Calculated properties

When TiO2(101) (anatase, initially bare) after HCl adsorption to a surface coverage of 2.6 per square nanometer (1.16 nm² supercell) is calculated with r²SCAN+rVV10, the mean Bader charge before modification of surface O bonded to 1 H of the added atoms is -1.04 e, the mean QTAIM (Bader) atomic charge of surface O in the modified surface, 1 added H attached is -1.23 e, the average initial length of the O–Ti back bonds left unbroken by the modification, for surface O atoms that bond to 1 added H is 1.829 Å and the mean bond distance from surface O carrying 1 added H to its back-bonded Ti neighbours, intact bonds, after modification is 1.988 Å.
We ran r²SCAN+rVV10 on initially bare Si(111), with adatoms and rest atoms (2×2), after adsorbing 1.3 H per nm² (1.53 nm² cell) and found that its mean Bader charge before modification of surface Si bonded to 1 H of the added atoms is 0.35 e, its mean QTAIM (Bader) atomic charge of surface Si in the modified surface, 1 added H attached is 0.77 e, its pre-modification average Si–Si back-bond distance (bonds that remain unbroken) at surface Si sites that bind 1 added H is 2.354 Å and its mean d(Si–Si) of intact back bonds, post-modification, surface Si with 1 added H is 2.335 Å.
When initially bare HfO2(-111) (monoclinic phase) + 3.1 HCl/nm² adsorbed (1.31 nm² supercell) is calculated with r²SCAN+rVV10 (remark: a rebuilt layer, which a real surface needn't reach), the mean Bader charge before modification of surface Hf bonded to 1 Cl of the added atoms is 2.69 e, the mean QTAIM (Bader) atomic charge of surface Hf in the modified surface, 1 added Cl attached is 2.70 e, the average initial length of the Hf–O back bonds left unbroken by the modification, for surface Hf atoms that bond to 1 added Cl is 2.115 Å and the mean bond distance from surface Hf carrying 1 added Cl to its back-bonded O neighbours, intact bonds, after modification is 2.129 Å.
We ran r²SCAN+rVV10 on the initially bare amorphous InGaZnO4 surface at an adsorbed HBr coverage of 1.7 nm⁻² (1.16 nm² supercell) (remark: a rebuilt layer, which a real surface needn't reach; one patch of a glass that a learned potential made) and found that its mean Bader charge before modification of surface Zn bonded to 1 Br of the added atoms is 1.28 e, its mean QTAIM (Bader) atomic charge of surface Zn in the modified surface, 1 added Br attached is 1.27 e, its average initial length of the Zn–O back bonds left unbroken by the modification, for surface Zn atoms that bond to 1 added Br is 1.903 Å and its mean bond distance from surface Zn carrying 1 added Br to its back-bonded O neighbours, intact bonds, after modification is 1.964 Å.
When I adsorbed on clean NiAl(110), coverage 13.0 nm⁻² (0.92 nm² supercell) is calculated with r²SCAN+rVV10 (remark: a rebuilt layer, which a real surface needn't reach), the Bader charge before modification (mean), lifted surface Al bonded to 4 added I is 1.51 e and the Bader charge after modification (mean), lifted surface Al bonded to 4 added I is 2.15 e.
When HCl-adsorbed bixbyite In2O3(111) (0.6 HCl/nm², initially bare) (1.78 nm² supercell) is calculated with r²SCAN+rVV10, the mean Bader charge before modification of surface O bonded to 1 H of the added atoms is -1.24 e, the mean QTAIM (Bader) atomic charge of surface O in the modified surface, 1 added H attached is -1.26 e, the average initial length of the O–In back bonds left unbroken by the modification, for surface O atoms that bond to 1 added H is 2.138 Å and the mean bond distance from surface O carrying 1 added H to its back-bonded In neighbours, intact bonds, after modification is 2.301 Å.
When hydroxyl-terminated alpha-Al2O3 (0001) (15.3 bridging OH per nm²) at a HF coverage of 0.7 per nm² (1.37 nm² supercell) is calculated with r²SCAN+rVV10 (remark: a rebuilt layer, which a real surface needn't reach), the Bader charge before modification (mean), lifted surface O bonded to 1 added H is -1.43 e and the Bader charge after modification (mean), lifted surface O bonded to 1 added H is -1.23 e.
When HF-modified β-Ga2O3(010) (0.7 HF nm⁻² adsorbed, hydroxylated starting surface with terminal/bridging OH = 5.8/5.8 nm⁻²) (1.37 nm² supercell) is calculated with r²SCAN+rVV10, the mean Bader charge before modification of surface Ga bonded to 1 F of the added atoms is 2.00 e, the mean QTAIM (Bader) atomic charge of surface Ga in the modified surface, 1 added F attached is 2.03 e, the average initial length of the Ga–O back bonds left unbroken by the modification, for surface Ga atoms that bond to 1 added F is 1.937 Å and the mean bond distance from surface Ga carrying 1 added F to its back-bonded O neighbours, intact bonds, after modification is 1.924 Å.
When initially clean Al(110) after adsorption of 2.2 S atoms per nm² (0.90 nm² supercell) is calculated with r²SCAN+rVV10, the mean Bader charge before modification of surface Al bonded to 1 S of the added atoms is -0.02 e, the mean QTAIM (Bader) atomic charge of surface Al in the modified surface, 1 added S attached is 0.44 e, the pre-modification average Al–Al back-bond distance (bonds that remain unbroken) at surface Al sites that bind 1 added S is 2.801 Å and the mean d(Al–Al) of intact back bonds, post-modification, surface Al with 1 added S is 2.849 Å.
We ran r²SCAN+rVV10 on a rearranged form of bare C54-TiSi2(001), after adsorbing 3.8 H per nm² (1.57 nm² supercell) and found that its mean Bader charge before modification of surface Ti bonded to 1 H of the added atoms is 1.24 e, its mean QTAIM (Bader) atomic charge of surface Ti in the modified surface, 1 added H attached is 1.26 e, its ⟨d⟩ before modification (intact back bonds to Si and Ti, surface Ti receiving 1 added H) is 2.618 Å and its average length of intact back bonds to Si and Ti after modification, for surface Ti bonded to 1 added H is 2.629 Å.
We ran r²SCAN+rVV10 on the initially clean wurtzite ZnO(10-10) surface after adsorption of 4.5 H atoms per nm² (1.34 nm² supercell) and found that its mean Bader charge before modification of surface Zn bonded to 1 H of the added atoms is 1.24 e, its mean QTAIM (Bader) atomic charge of surface Zn in the modified surface, 1 added H attached is 1.05 e, its average initial length of the Zn–O back bonds left unbroken by the modification, for surface Zn atoms that bond to 1 added H is 1.888 Å and its mean bond distance from surface Zn carrying 1 added H to its back-bonded O neighbours, intact bonds, after modification is 2.036 Å.
We ran r²SCAN+rVV10 on HBr/Ge(100) at a coverage of 1.6 HBr per nm², starting from the clean p(2×2) buckled-dimer surface (1.28 nm² supercell) and found that its mean Bader charge before modification of surface Ge bonded to 1 Br of the added atoms is 0.07 e, its mean QTAIM (Bader) atomic charge of surface Ge in the modified surface, 1 added Br attached is 0.38 e, its pre-modification average Ge–Ge back-bond distance (bonds that remain unbroken) at surface Ge sites that bind 1 added Br is 2.500 Å and its mean d(Ge–Ge) of intact back bonds, post-modification, surface Ge with 1 added Br is 2.479 Å.
We ran r²SCAN+rVV10 on Si0.5Ge0.5(100)-(2×1), with one Cl on each dimer atom, after adsorbing 3.3 O per nm² (1.23 nm² cell) (remark: a rebuilt layer, which a real surface needn't reach; one random arrangement of the alloy) and found that its mean Bader charge before modification of surface Si bonded to 1 O of the added atoms is 0.16 e, its mean QTAIM (Bader) atomic charge of surface Si in the modified surface, 1 added O attached is 1.07 e, its ⟨d⟩ before modification (intact back bonds to Ge and Si, surface Si receiving 1 added O) is 2.384 Å and its average length of intact back bonds to Ge and Si after modification, for surface Si bonded to 1 added O is 2.363 Å.
When hydroxylated rutile SnO2(110), with 4.7 terminal OH and 4.7 bridging OH per nm², after replacing 9.3 OH per nm² by F (1.29 nm² supercell) is calculated with r²SCAN+rVV10 (remark: sensitive to the slab's thickness), the mean Bader charge before modification of surface Sn bonded to 1 F of the added atoms is 2.60 e, the mean QTAIM (Bader) atomic charge of surface Sn in the modified surface, 1 added F attached is 2.65 e, the average initial length of the Sn–O back bonds left unbroken by the modification, for surface Sn atoms that bond to 1 added F is 2.078 Å and the mean bond distance from surface Sn carrying 1 added F to its back-bonded O neighbours, intact bonds, after modification is 2.089 Å.
When α-cristobalite SiO2(101) with 4.9 F per nm², after adsorbing 3.7 HF per nm² (1.63 nm² cell) is calculated with r²SCAN+rVV10 (remark: a rebuilt layer, which a real surface needn't reach), the mean Bader charge before modification of surface Si bonded to 1 F of the added atoms is 3.36 e, the mean QTAIM (Bader) atomic charge of surface Si in the modified surface, 1 added F attached is 3.37 e, the average initial length of the Si–O back bonds left unbroken by the modification, for surface Si atoms that bond to 1 added F is 1.614 Å and the mean bond distance from surface Si carrying 1 added F to its back-bonded O neighbours, intact bonds, after modification is 1.607 Å.
We ran r²SCAN+rVV10 on H adsorbed on clean AlN(10-10), coverage 4.3 nm⁻² (0.93 nm² supercell) and found that its mean Bader charge before modification of surface N bonded to 1 H of the added atoms is -2.42 e, its mean QTAIM (Bader) atomic charge of surface N in the modified surface, 1 added H attached is -2.07 e, its average initial length of the N–Al back bonds left unbroken by the modification, for surface N atoms that bond to 1 added H is 1.804 Å and its mean bond distance from surface N carrying 1 added H to its back-bonded Al neighbours, intact bonds, after modification is 1.890 Å.
When initially bare GaAs(110), after adsorbing 17.7 Cl per nm² (1.35 nm² cell) is calculated with r²SCAN+rVV10 (remark: a rebuilt layer, which a real surface needn't reach), the mean Bader charge before modification of surface As bonded to 1 Cl of the added atoms is -0.63 e, the mean QTAIM (Bader) atomic charge of surface As in the modified surface, 1 added Cl attached is 0.44 e, the average initial length of the As–Ga back bonds left unbroken by the modification, for surface As atoms that bond to 1 added Cl is 2.417 Å and the mean bond distance from surface As carrying 1 added Cl to its back-bonded Ga neighbours, intact bonds, after modification is 2.473 Å.
When initially clean Ir(111) after adsorption of 7.9 Br atoms per nm² (0.76 nm² supercell) is calculated with r²SCAN+rVV10, the mean Bader charge before modification of surface Ir bonded to 1 Br of the added atoms is -0.07 e, the mean QTAIM (Bader) atomic charge of surface Ir in the modified surface, 1 added Br attached is 0.07 e, the pre-modification average Ir–Ir back-bond distance (bonds that remain unbroken) at surface Ir sites that bind 1 added Br is 2.699 Å and the mean d(Ir–Ir) of intact back bonds, post-modification, surface Ir with 1 added Br is 2.702 Å.
We ran r²SCAN+rVV10 on a rearranged NH2- and NH-terminated amorphous Si3N4 surface at an adsorbed HF coverage of 0.9 nm⁻² (1.16 nm² supercell) (remark: a rebuilt layer, which a real surface needn't reach; one patch of a glass that a learned potential made) and found that its mean Bader charge before modification of surface N bonded to 1 H of the added atoms is -2.40 e, its mean QTAIM (Bader) atomic charge of surface N in the modified surface, 1 added H attached is -2.05 e, its average initial length of the N–Si back bonds left unbroken by the modification, for surface N atoms that bond to 1 added H is 1.712 Å and its mean bond distance from surface N carrying 1 added H to its back-bonded Si neighbours, intact bonds, after modification is 1.693 Å.
When fully Si–OH terminated 4H-SiC(0001) (one OH per top Si) after Cl replaces 6.1 × 10¹⁴ OH per cm² (0.98 nm² supercell) is calculated with r²SCAN+rVV10 (remark: on the hexagonally stacked one of this polytype's two terraces; the starting surface has a lower form), the mean Bader charge before modification of surface Si bonded to 1 Cl of the added atoms is 3.02 e, the mean QTAIM (Bader) atomic charge of surface Si in the modified surface, 1 added Cl attached is 2.93 e, the average initial length of the Si–C back bonds left unbroken by the modification, for surface Si atoms that bond to 1 added Cl is 1.877 Å and the mean bond distance from surface Si carrying 1 added Cl to its back-bonded C neighbours, intact bonds, after modification is 1.877 Å.
We ran r²SCAN+rVV10 on H adsorbed on clean InP(110), coverage 8.2 nm⁻² (1.47 nm² supercell) and found that its mean Bader charge before modification of surface In bonded to 1 H of the added atoms is 0.87 e, its mean QTAIM (Bader) atomic charge of surface In in the modified surface, 1 added H attached is 1.01 e, its average initial length of the In–P back bonds left unbroken by the modification, for surface In atoms that bond to 1 added H is 2.512 Å and its mean bond distance from surface In carrying 1 added H to its back-bonded P neighbours, intact bonds, after modification is 2.563 Å.
When F-doped monolayer MoS2, F substituting for S at 8.6 nm⁻² (1.40 nm² supercell) is calculated with r²SCAN+rVV10 (remark: a rebuilt layer, which a real surface needn't reach), the mean Bader charge before modification of surface Mo bonded to 2 F of the added atoms is 1.33 e, the mean QTAIM (Bader) atomic charge of surface Mo in the modified surface, 2 added F attached is 1.39 e, the average initial length of the Mo–S back bonds left unbroken by the modification, for surface Mo atoms that bond to 2 added F is 2.403 Å and the mean bond distance from surface Mo carrying 2 added F to its back-bonded S neighbours, intact bonds, after modification is 2.407 Å.
When initially clean Pd(110) after adsorption of 9.3 Cl atoms per nm² (0.86 nm² supercell) is calculated with r²SCAN+rVV10 (remark: a rebuilt layer, which a real surface needn't reach; its electronic state is in doubt; r2SCAN+rVV10's magnetism here may be an artefact), the Bader charge before modification (mean), lifted surface Pd bonded to 4 added Cl is -0.02 e, the Bader charge after modification (mean), lifted surface Pd bonded to 4 added Cl is 0.68 e, the average length of the intact Pd–Pd back bonds before surface modification, for a lifted surface Pd that binds 4 added Cl is 2.752 Å and the post-modification mean bond distance of intact back bonds to Pd for lifted surface Pd coordinated by 4 added Cl is 3.331 Å.
When initially bare Cu(100), after adsorbing 15.8 Br per nm² (1.01 nm² cell) is calculated with r²SCAN+rVV10 (remark: a rebuilt layer, which a real surface needn't reach), the mean Bader charge before modification of surface Cu bonded to 2 Br of the added atoms is -0.02 e, the mean QTAIM (Bader) atomic charge of surface Cu in the modified surface, 2 added Br attached is 0.27 e, the pre-modification average Cu–Cu back-bond distance (bonds that remain unbroken) at surface Cu sites that bind 2 added Br is 2.493 Å and the mean d(Cu–Cu) of intact back bonds, post-modification, surface Cu with 2 added Br is 2.540 Å.
When initially clean Mo(110) after adsorption of 14.3 H atoms per nm² (0.84 nm² supercell) is calculated with r²SCAN+rVV10, the mean Bader charge before modification of surface Mo bonded to 3 H of the added atoms is -0.07 e, the mean QTAIM (Bader) atomic charge of surface Mo in the modified surface, 3 added H attached is 0.41 e, the pre-modification average Mo–Mo back-bond distance (bonds that remain unbroken) at surface Mo sites that bind 3 added H is 2.695 Å and the mean d(Mo–Mo) of intact back bonds, post-modification, surface Mo with 3 added H is 2.712 Å.
When initially bare Rh(111), after adsorbing 5.4 H per nm² (0.75 nm² cell) is calculated with r²SCAN+rVV10 (remark: its electronic state is in doubt; r2SCAN+rVV10's magnetism here may be an artefact), the mean Bader charge before modification of surface Rh bonded to 1 H of the added atoms is -0.05 e, the mean QTAIM (Bader) atomic charge of surface Rh in the modified surface, 1 added H attached is 0.02 e, the pre-modification average Rh–Rh back-bond distance (bonds that remain unbroken) at surface Rh sites that bind 1 added H is 2.668 Å and the mean d(Rh–Rh) of intact back bonds, post-modification, surface Rh with 1 added H is 2.673 Å.
When initially bare ZrO2(-111) (monoclinic phase) + 10.5 HBr/nm² adsorbed (1.33 nm² supercell) is calculated with r²SCAN+rVV10 (remark: a rebuilt layer, which a real surface needn't reach), the Bader charge before modification (mean), lifted surface O bonded to 2 added H is -1.33 e, the Bader charge after modification (mean), lifted surface O bonded to 2 added H is -1.25 e, the O–Zr bond length before modification, averaged over the intact back bonds of raised surface O bonded to 2 added H is 2.059 Å and the O–Zr bond length following modification, averaged over the intact back bonds of raised surface O bonded to 2 added H is 2.209 Å.
We ran r²SCAN+rVV10 on MgO(100), starting from the clean surface, with 0.7 O per nm² each exchanged for 2 Br (1.41 nm² supercell) and found that its mean Bader charge before modification of surface Mg bonded to 1 Br of the added atoms is 1.74 e, its mean QTAIM (Bader) atomic charge of surface Mg in the modified surface, 1 added Br attached is 1.74 e, its average initial length of the Mg–O back bonds left unbroken by the modification, for surface Mg atoms that bond to 1 added Br is 2.094 Å and its mean bond distance from surface Mg carrying 1 added Br to its back-bonded O neighbours, intact bonds, after modification is 2.093 Å.
When initially clean W(110) after adsorption of 14.2 Cl atoms per nm² (0.85 nm² supercell) is calculated with r²SCAN+rVV10 (remark: a rebuilt layer, which a real surface needn't reach), the Bader charge before modification (mean), lifted surface W bonded to 6 added Cl is -0.07 e and the Bader charge after modification (mean), lifted surface W bonded to 6 added Cl is 2.20 e.
When O adsorbed on clean TiN(100), coverage 1.4 nm⁻² (0.71 nm² supercell) is calculated with r²SCAN+rVV10 (remark: a rebuilt layer, which a real surface needn't reach), the mean Bader charge before modification of surface Ti bonded to 1 O of the added atoms is 1.84 e, the mean QTAIM (Bader) atomic charge of surface Ti in the modified surface, 1 added O attached is 2.01 e, the average initial length of the Ti–N back bonds left unbroken by the modification, for surface Ti atoms that bond to 1 added O is 2.118 Å and the mean bond distance from surface Ti carrying 1 added O to its back-bonded N neighbours, intact bonds, after modification is 2.191 Å.
When initially clean Ni(100) after adsorption of 1.0 N atoms per nm² (0.96 nm² supercell) is calculated with r²SCAN+rVV10 (remark: its electronic state is in doubt), the mean Bader charge before modification of surface Ni bonded to 1 N of the added atoms is -0.01 e, the mean QTAIM (Bader) atomic charge of surface Ni in the modified surface, 1 added N attached is 0.20 e, the pre-modification average Ni–Ni back-bond distance (bonds that remain unbroken) at surface Ni sites that bind 1 added N is 2.432 Å and the mean d(Ni–Ni) of intact back bonds, post-modification, surface Ni with 1 added N is 2.470 Å.
We ran r²SCAN+rVV10 on initially clean Au(100) after adsorption of 11.9 Br atoms per nm² (1.34 nm² supercell) (remark: a rebuilt layer, which a real surface needn't reach) and found that its Bader charge before modification (mean), lifted surface Au bonded to 2 added Br is -0.04 e, its Bader charge after modification (mean), lifted surface Au bonded to 2 added Br is 0.25 e, its average length of the intact Au–Au back bonds before surface modification, for a lifted surface Au that binds 2 added Br is 2.901 Å and its post-modification mean bond distance of intact back bonds to Au for lifted surface Au coordinated by 2 added Br is 2.948 Å.